DFT results

[GW (G0W0 from PBE)] BN in F-43m, at 4.5 gigapascals: theoretical band gap E_g = 6.07 eV [measured: BN (cubic, F-43m) at ambient pressure: band gap 6.0 eV (uncertainty 0.5 eV, X-ray emission spectra)]
[PET-OMAD-S (machine-learned potential)] half-Heusler CoNbSb, +0.8% (001) biaxial strain: lowest optical-branch frequency at the BZ center (negative for an imaginary mode) = 182.8 1/cm
[r²SCAN+rVV10] TaLiO₃ in P4/mbm (remark: doubtful: it includes the strain energy of another functional's geometry): formation energy = -2.91 eV/atom [measured: TaLiO3 (hexagonal, R3c): formation enthalpy -1419.2 kJ/mol (298 K)]
[WC] FeNaO₂ in R-3m, non-spin-polarized (remark: doubtful: it includes the strain energy of another functional's geometry): ΔE relative to the FM-initialized calculation = 197.5 meV per Fe atom
[PBEsol] Hg2SSe in P3m1, +2% uniaxial strain along [0001], other dimensions held: mean nearest-neighbour distance = 2.596 Å, shortest Se nearest-neighbour distance = 2.656 Å, maximum distance from Se to its first-shell neighbors = 2.691 Å
[GW (G0W0 from PBE)] tetragonal TiPbO₃ in P4mm: theoretical direct band gap = 3.802 eV
[MEAM (force field)] CoFe₈Mn₃ in R32, -2.25% [1-100] uniaxial strain: atomic volume = 11.8 Å³ per atom
[PBE+D3(BJ)] W3VS2Se6 in Pm: formation energy = -0.67 eV/atom
[CHGNet 0.3.0 (machine-learned potential)] Ba₂Sb₂O₅ in P2₁/c, +2% equibiaxial strain in (001), other strain components zero: E_strain = 3.931 meV atom⁻¹, average in-plane stress (tensile positive) = 1.383 GPa
[HSE06@PBE] antifluorite Na2S in Fm-3m, -1.6% biaxial strain in the (001) plane: theoretical direct band gap = 3.452 eV
[r²SCAN+D3(BJ)] Mg₂SSe in P3m1, at 4 gigapascals: atomic volume = 22.6 Å³ per atom
[GFN1-xTB (tight binding)] Pt₃ZrSe₈ in P2/m, at 4 gigapascals: atomic volume = 19.2 Å³ per atom